Calculated properties

Crystal & System & Theory & Remark & Result \\
\hline
free-standing (111) slab of polar orthorhombic (Pca21) Hf$_{0.5}$Zr$_{0.5}$O$_{2}$ with 5 cation layers & P ∥ c, alternating Hf/Zr planes, 1 × (NH$_{2}$⁻ on the P+ face, H⁺ on the P− face) adsorbed per 45 Å² & one-shot HSE06 on r2SCAN+rVV10 orbitals and geometries & this method missed its lab check; sensitive to the arrangement of H; the k-mesh can miss a band edge & ionisation energy I from bulk E$_{v}$ at the surface with positive bound charge 7.38 eV; ionisation potential from the bulk valence band maximum at the negatively polarised face 7.17 eV \\
H-transfer step from adsorbed CH$_{3}$CH(CH$_{3}$)OH to the W(110) surface, CH$_{3}$CH(CH$_{3}$)OH* → CH$_{3}$CH(CH$_{2}$)OH* + H* & - & optB88-vdW//rev-vdW-DF2 & not checked against measurements & ΔE of reaction with adsorbates at infinite separation -0.45 eV \\